Calculated properties

With Boltzmann equation in PET-MAD, on a structure that the potential relaxed and DFT didn't, we obtain for yttrium oxytelluride (Y2O2Te) in I4/mmm, no. 139 (temperature: 300, grain: 50) an isotropic average of the lattice thermal conductivity κl at room temperature from MLP-based BTE calculations of 11.03 W m⁻¹ K⁻¹, a κph at room temperature along the most thermally conductive direction, from the BTE using a machine learning potential (MLP) of 13.96 W m⁻¹ K⁻¹, a lattice contribution to the thermal conductivity at room temperature, minimized over direction (Boltzmann equation, ML interatomic potential) of 5.17 W m⁻¹ K⁻¹, a κL,max/κL,min at room temperature (MLIP, BTE) of 2.70, a Tr(κL)/3 of the isotope-pure crystal at room temperature from the phonon Boltzmann equation with an ML interatomic potential of 11.23 W m⁻¹ K⁻¹ and an average fractional linewidth Γ/ω at room temperature from the phonon BTE with an ML potential of 1.32 %.